the reaction N2H4* → NH2NH* + H* on Mo(321) precovered with 1.2 C6H6 per nm², 1.67 nm² cell
functional: r2SCAN+rVV10//rev-vdW-DF2
remark: not checked against measurements
reaction energy with each species adsorbed separately: -1.31 eV

the reaction CH2CHC* → CHCHC* + H* on Al/Cu-terminated θ-CuAl2(101)
functional: optB88-vdW//rev-vdW-DF2
remark: not checked against measurements
reaction energy with each species adsorbed separately: 0.11 eV